Calculated properties

HfTaC2 (P4/mmm) by PBEsol (remark: without LO-TO splitting) -> ω_max(Γ) 639 cm⁻¹
tetragonal GeS2 (I-42d), (110) surface, 9.8 Å film by rSCAN -> IP 6.96 eV
(11-20) rhombohedral Ni-Cu compound NiCu3 surface (R-3m), 7.4 Å thick film by EAM (force field) -> γ_surf 2.41 J/m^2
W3MoS8 (Pmm2), neutral Li interstitial, 24-atom cell, from the pure elements by PET-OMat-S (machine-learned potential) (remark: doubtful: it includes the strain energy of another functional's geometry) -> formation energy -0.98 eV
PbTe (Fm-3m), (110) surface, 13.5 Å film by r²SCAN+rVV10 -> IP 4.91 eV [experiment: PbTe (Fm-3m): ionisation energy = 4.9 eV (photoemission threshold)]
(11-20) trigonal cadmium mercury zinc telluride CdHgZnTe3 surface (P3m1), 9.0 Å thick film by HSEsol -> calculated band gap 1.88 eV
beta-cobalt metal, neutral interstitial H (H_i), 27-atom simulation cell, with respect to the elemental phases by LAK (remark: doubtful: it includes the strain energy of another functional's geometry) -> formation energy 0.71 eV
BaSrAl2As2 (Pm), neutral Ba vacancy, 24-atom cell by PBEsol -> mean outward NN displacement Δr around the defect -0.051 angstrom, maximum change in position of a host atom 0.225 angstrom
D024 HfPd3, neutral Pd-on-Hf antisite defect (Pd_Hf) (site 2 of 2), Hf-rich environment, 32 atoms per supercell by MACE-MPA-0 (machine-learned potential) -> formation energy 4.27 eV
ilmenite NaSbO3 (R-3), (11-20) surface, 8.0 Å film by r2SCAN -> calculated lowest direct bandgap 2.516 eV [experiment: bulk NaSbO3 (ilmenite, R-3): band gap = 3.6 eV]
β-gallium sesquiselenide by HSE06@PBE -> calculated lowest direct bandgap 1.951 eV [experiment: band gap = 1.98 eV (β, 300 K, electrical)]
LaCrO3 (R-3c), Ni substituting for Cr, 1 in 6 by PBE -> lattice parameter along the a axis 5.561 angstrom, unit-cell parameter c 13.32 angstrom, ⟨d⟩ from the doped site to its 6 NNs 2.055 angstrom, relative change in volume per atom 0.056 %
wittichenite (Cu3BiS3), Se substitutional on S (Se_S) (site 2 of 3), substituted fraction x = 1/12 by MACE-MPA-0 (machine-learned potential) -> energy of substitution 0.11 eV
Nb3VC2N2 (P3m1) by SevenNet-l3i5 (machine-learned potential) -> G_VRH 104.3 GPa, E_VRH 277.6 GPa, second-order elastic constant C11 395.4 GPa, second-order elastic constant C12 198.4 GPa, second-order elastic constant C13 174.4 GPa, second-order elastic constant C33 596.9 GPa
monoclinic indium aluminum phosphide In2AlP3 (Cc) by r2SCAN -> shortest nearest-neighbor distance 2.358 angstrom
(101) tetragonal potassium iron arsenide KFe2As2 surface (I4/mmm), 7.2 Å thick film by PBEsol -> magnetization M 0.66 μB per atom
SnSi3CGe3 (Cm), (010) surface, 9.6 Å film by PBEsol -> workfunction 4.66 eV
C15 ZrZn2 (Fd-3m) by LDA -> DOS within ~0.4 eV of E_F 0.965 states/eV per atom
monoclinic SnSSe (C2/m), two-dimensional (2D) nanosheet, 1-layer slab by r²SCAN+rVV10 -> electron affinity 5.33 eV
ZrLi (P4/nmm), (100) surface, 7.5 Å film by PBEsol -> DOS within ~0.2 eV of E_F 0.960 states/eV per atom
monoclinic ordered MoSe0.5Te1.5 (P21/m) by rev-vdW-DF2 -> formation energy -0.35 eV/atom
(010) monoclinic niobium vanadium oxide NbVO5 surface (Cm), 5.5 Å thick film by r2SCAN -> ⟨d_NN⟩ 1.732 angstrom, slab thickness between the outermost nuclei 4.987 angstrom, shortest nearest-neighbor distance 1.589 angstrom
monoclinic ordered In0.2Al0.5Ga0.3N (Pm) by PBEsol -> mass per unit volume 6.251 g/cm3, ⟨d_NN⟩ 2.086 angstrom, lattice parameter along the a axis 5.172 angstrom, b 2.985 angstrom, unit-cell parameter c 12.40 angstrom, β angle of the conventional unit cell 98.01 degrees
S-phase MgCuAl2, neutral Mg vacancy (V_Mg), 32-atom simulation cell, with respect to the elemental phases by PBE (remark: doubtful: it includes the strain energy of another functional's geometry) -> formation energy 1.43 eV
monoclinic lanthanum yttrium oxide LaY5O9 (Cm) by PBE -> lattice parameter along the a axis 14.12 angstrom, b 3.551 angstrom, unit-cell parameter c 8.745 angstrom, β angle of the conventional unit cell 99.44 degrees
trigonal NbWS2Se2 (P3m1), Sb substitutional on Se (Sb_Se) (next to 3 Nb), substituted fraction x = 1/8 by r²SCAN+D3(BJ) -> DOS within ~0.4 eV of E_F 0.306 states/eV per atom
rhombohedral Cs-Rb-Au-Sn compound CsRb3Au7Sn2 (R3m) by PBEsol -> DOS within ~0.4 eV of E_F 0.257 states/eV per atom, alloy formation enthalpy from the R-3m parent compounds Cs4Au7Sn2 and Rb4Au7Sn2 1.366 meV per atom
6R-CaSi2 (R-3m), (11-20) surface, 7.8 Å film by PBE+D3 -> DOS within ~0.2 eV of E_F 0.278 states/eV per atom
(001) B1 niobium(IV) carbide surface, 11.2 Å thick film by r2SCAN -> DOS within ~0.2 eV of E_F 0.348 states/eV per atom
diamond (carbon) by WC -> K_0 436 GPa [experiment: bulk modulus = 442 GPa (diamond, isothermal)]
cadmium tin antimonide CdSnSb2, (11-20) surface slab, thickness ≈ 7 Å, indices referred to the ordered cell, As substituted for the outermost Sb by PBEsol -> workfunction 4.72 eV
monoclinic Co-Pd-Pt-Ni compound Co4PdPtNi8 (P2/m) by PBE -> magnetization M 0.90 μB per atom